As measured, Si3N4 (Fd-3m) has a band gap of 5.05 eV (γ, spinel) and a density of 4.012 g/cm³ (γ (cubic spinel), polycrystal). HSE06 hybrid DFT predicts that γ-Si₃N₄ (Fd3̄m, cubic) has a theoretical Eg (direct) of 4.82 eV, a theoretical density of 4.06 g cm⁻³ and a formation energy with respect to competing phases of 138 meV atom⁻¹.
In experiments on Li2B4O7 (I41cd), the optical gap is 7.3 eV (absorption edge). DFT (PBEsol) gives Li₂B₄O₇ (I4₁cd, tetragonal) a theoretical Eg (direct) of 5.84 eV.